Simulation summary

RPBE + transition-state theory with a kT/h prefactor run on O vacancy in the near-interface region of SiO2 on strained Si0.75Ge0.25(001) (matched to Si), 5.7 Å into the amorphous SiO2 from interface 1, total charge 0, reaction: Si-Si + H2 → Si-H + H-Si (remark: one path at one site in one model; not checked against measurements) finished: log10 of the ZPE-corrected forward rate constant in s⁻¹ at 125 °C = -8.8, log10 of the ZPE-corrected forward rate constant in s⁻¹ at 400 °C = 0.3, log10(k_reverse [s⁻¹]) at 125 °C, incl. ZPE = -22.4, log10(k_reverse [s⁻¹]) at 400 °C, incl. ZPE = -7.7
HISS + transition-state theory with a kT/h prefactor run on oxygen atom at a regular site near the amorphous SiO2/amorphous InGaZnO4 interface, structural model 2, 3.2 Å into the amorphous InGaZnO4 from interface 1, total charge +1, reaction: O-H → H on another O, sought towards the channel's middle (remark: one path at one site in one model; not checked against measurements) finished: log10 of the ZPE-corrected forward rate constant in s⁻¹ at 125 °C = 8.8, log10 of the ZPE-corrected forward rate constant in s⁻¹ at 400 °C = 10.7, log10(k_reverse [s⁻¹]) at 125 °C, incl. ZPE = -0.1, log10(k_reverse [s⁻¹]) at 400 °C, incl. ZPE = 5.4